First-principles data

HSE06+D3(BJ) predicts that Zr2Pt2S2Te5Se (space group Cm, No. 8) (remark: doubtful: it includes the strain energy of another functional's geometry) has a mixing energy relative to ZrPtSSe3 and ZrPtSTe3 in the Pm structure of 24.98 meV per atom. HSE06+D3(BJ) predicts that Zr2Pt2S2Te3Se3 (space group Cm, No. 8) (remark: doubtful: it includes the strain energy of another functional's geometry) has a mixing energy relative to ZrPtSSe3 and ZrPtSTe3 in the Pm structure of 23.48 meV per atom.